{"formula": "Fe2TiGa", "sg": "No. 123", "xc": "r²SCAN", "average QTAIM charge of Fe [e]": -0.43, "average QTAIM charge of Ti [e]": 1.24, "average QTAIM charge of Ga [e]": -0.37}
{"formula": "MgRhIn2", "sg": "Cmcm", "xc": "r²SCAN", "average QTAIM charge of Mg [e]": 1.54, "average QTAIM charge of Rh [e]": -1.62, "average QTAIM charge of In [e]": 0.04}
{"formula": "TaNbS", "sg": "P4/nmm", "xc": "r²SCAN", "average QTAIM charge of Ta [e]": 0.26, "average QTAIM charge of Nb [e]": 0.89, "average QTAIM charge of S [e]": -1.15}
{"formula": "SrInMoF6", "sg": "No. 163", "xc": "r²SCAN+U", "average QTAIM charge of Sr [e]": 1.74, "average QTAIM charge of In [e]": 0.98, "average QTAIM charge of Mo [e]": 2.15, "average QTAIM charge of F [e]": -0.81}
{"formula": "Hg5I2", "sg": "No. 12", "xc": "r²SCAN+rVV10", "average QTAIM charge of Hg [e]": 0.12, "average QTAIM charge of I [e]": -0.30}
{"formula": "Pt5PbSi", "sg": "No. 123", "xc": "r²SCAN", "average QTAIM charge of Pt [e]": -0.52, "average QTAIM charge of Pb [e]": 0.92, "average QTAIM charge of Si [e]": 1.69}
{"formula": "FeCo5Ge3", "sg": "No. 193", "xc": "r²SCAN", "average QTAIM charge of Fe [e]": 0.40, "average QTAIM charge of Co [e]": -0.07, "average QTAIM charge of Ge [e]": -0.02}
{"formula": "HfPdPt6", "sg": "P4/mmm", "xc": "r²SCAN", "average QTAIM charge of Hf [e]": 2.01, "average QTAIM charge of Pd [e]": 0.13, "average QTAIM charge of Pt [e]": -0.36}
{"formula": "Sc2PtS", "sg": "No. 63", "xc": "r²SCAN", "average QTAIM charge of Sc [e]": 1.68, "average QTAIM charge of Pt [e]": -1.82, "average QTAIM charge of S [e]": -1.53}
{"formula": "K2HgZn3F12", "sg": "No. 12", "xc": "r²SCAN", "average QTAIM charge of K [e]": 0.93, "average QTAIM charge of Hg [e]": 1.56, "average QTAIM charge of Zn [e]": 1.63, "average QTAIM charge of F [e]": -0.69}
{"formula": "Mn3Co4Sb", "sg": "I4/mmm", "xc": "r²SCAN", "average QTAIM charge of Mn [e]": 0.53, "average QTAIM charge of Co [e]": -0.40, "average QTAIM charge of Sb [e]": 0.02}
{"formula": "CaLa2Y2", "sg": "No. 127", "xc": "r²SCAN", "average QTAIM charge of Ca [e]": 1.20, "average QTAIM charge of La [e]": -0.22, "average QTAIM charge of Y [e]": -0.37}
{"formula": "C11H15N3O7", "sg": "P-1", "xc": "r²SCAN+rVV10", "average QTAIM charge of C [e]": 0.34, "average QTAIM charge of H [e]": 0.16, "average QTAIM charge of O [e]": -0.81, "average QTAIM charge of N [e]": -0.15}
{"formula": "Sr4GeS5", "sg": "No. 79", "xc": "r²SCAN+rVV10", "average QTAIM charge of Sr [e]": 1.52, "average QTAIM charge of Ge [e]": 0.86, "average QTAIM charge of S [e]": -1.39}
{"formula": "Pd2AgGa6", "sg": "No. 12", "xc": "r²SCAN", "average QTAIM charge of Pd [e]": -0.52, "average QTAIM charge of Ag [e]": -0.18, "average QTAIM charge of Ga [e]": 0.20}
{"formula": "Ag2Au4Sb", "sg": "No. 139", "xc": "r²SCAN", "average QTAIM charge of Ag [e]": 0.23, "average QTAIM charge of Au [e]": -0.28, "average QTAIM charge of Sb [e]": 0.65}
{"formula": "Hf3Pd2Pt", "sg": "P21/m", "xc": "r²SCAN", "average QTAIM charge of Hf [e]": 1.72, "average QTAIM charge of Pd [e]": -1.55, "average QTAIM charge of Pt [e]": -2.08}
{"formula": "Ti6Sb2P", "sg": "No. 189", "xc": "r²SCAN", "average QTAIM charge of Ti [e]": 1.00, "average QTAIM charge of Sb [e]": -1.79, "average QTAIM charge of P [e]": -2.42}
{"formula": "EuNi5", "sg": "P6/mmm", "xc": "r²SCAN", "average QTAIM charge of Eu [e]": 1.34, "average QTAIM charge of Ni [e]": -0.27}
{"formula": "Y2Au3Al5", "sg": "No. 72", "xc": "r²SCAN", "average QTAIM charge of Y [e]": 1.72, "average QTAIM charge of Au [e]": -3.00, "average QTAIM charge of Al [e]": 1.12}
{"formula": "Eu2Pt2In", "sg": "No. 15", "xc": "r²SCAN", "average QTAIM charge of Eu [e]": 1.31, "average QTAIM charge of Pt [e]": -1.30, "average QTAIM charge of In [e]": -0.02}
{"formula": "FeSc(AsO4)2", "sg": "No. 119", "xc": "r²SCAN+U", "average QTAIM charge of Fe [e]": 2.05, "average QTAIM charge of Sc [e]": 2.19, "average QTAIM charge of As [e]": 2.83, "average QTAIM charge of O [e]": -1.24}
{"formula": "Rb2TeS4", "sg": "No. 12", "xc": "r²SCAN+rVV10", "average QTAIM charge of Rb [e]": 0.82, "average QTAIM charge of Te [e]": 0.51, "average QTAIM charge of S [e]": -0.54}
{"formula": "AgAu6Zn4", "sg": "No. 121", "xc": "r²SCAN", "average QTAIM charge of Ag [e]": 0.13, "average QTAIM charge of Au [e]": -0.42, "average QTAIM charge of Zn [e]": 0.60}
{"formula": "PbBiBS4", "sg": "No. 4", "xc": "r²SCAN+rVV10", "average QTAIM charge of Pb [e]": 1.10, "average QTAIM charge of Bi [e]": 1.34, "average QTAIM charge of B [e]": 1.77, "average QTAIM charge of S [e]": -1.05}
{"formula": "Mo3Rh2N", "sg": "No. 213", "xc": "r²SCAN", "average QTAIM charge of Mo [e]": 0.93, "average QTAIM charge of Rh [e]": -0.63, "average QTAIM charge of N [e]": -1.51}
{"formula": "BaTiPdAs2", "sg": "No. 119", "xc": "r²SCAN", "average QTAIM charge of Ba [e]": 1.36, "average QTAIM charge of Ti [e]": 1.48, "average QTAIM charge of Pd [e]": -0.53, "average QTAIM charge of As [e]": -1.15}
{"formula": "Fe6RhPt", "sg": "P4/mmm", "xc": "r²SCAN", "average QTAIM charge of Fe [e]": 0.33, "average QTAIM charge of Rh [e]": -0.85, "average QTAIM charge of Pt [e]": -1.15}
{"formula": "Pd2Pt3", "sg": "No. 139", "xc": "r²SCAN", "average QTAIM charge of Pd [e]": 0.14, "average QTAIM charge of Pt [e]": -0.09}
{"formula": "Rb2TiI4Br2", "sg": "No. 12", "xc": "r²SCAN+rVV10", "average QTAIM charge of Rb [e]": 0.85, "average QTAIM charge of Ti [e]": 1.81, "average QTAIM charge of I [e]": -0.57, "average QTAIM charge of Br [e]": -0.61}
{"formula": "Mn(PF6)2", "sg": "No. 2", "xc": "r²SCAN+U+rVV10", "average QTAIM charge of Mn [e]": 1.72, "average QTAIM charge of P [e]": 3.99, "average QTAIM charge of F [e]": -0.81}
{"formula": "SrRh2Al10", "sg": "No. 63", "xc": "r²SCAN", "average QTAIM charge of Sr [e]": 1.22, "average QTAIM charge of Rh [e]": -4.23, "average QTAIM charge of Al [e]": 0.72}